Formula & Space group & System & measured & Functional & Remark & Result \\
\hline
YPt12Zn3(2 1 1) surface & #229 & - & - & DFT (r2SCAN) & - & surface energy 1.77 J/m² \\
ordered GaSb0.1P0.9 & #8 & - & - & the study of doping limits (r2SCAN+rVV10, against HSE06's band edges) & - & p-type doping limit above the valence-band top -1.10 eV; n-type doping limit below the conduction-band bottom 0.20 eV \\
Mg3Hf4Co4Cu3Sb7(10-11) surface & #146 & nonmagnetic calculation & - & DFT (r2SCAN) & - & surface energy 1.42 J/m² \\
magnesium selenide & #194 & - & MgSe (zinc blende, F-43m): band gap = 4.05 eV (300 K) & hybrid DFT (HSE06) & - & calculated least direct gap 2.93 eV \\
TaMoGeB2 & #59 & - & - & DFT (r2SCAN) & - & density 10.65 g/cm³; energy above competing phases 168 meV/atom; cohesive energy 6.37 eV/atom; states at Fermi level 0.30 per eV per atom \\
La2ThTe3 & Immm & - & - & DFT (r2SCAN) & - & volume 33.2 Å³ per atom \\
molybdenum(VI) oxide(1 0 0) surface & #217 & - & - & r2SCAN+U & - & surface energy 0.39 J/m² \\
Li4Ca3Si2N6(0 0 1) surface & #12 & - & - & DFT (r2SCAN) & may be polar & surface energy 1.43 J/m² \\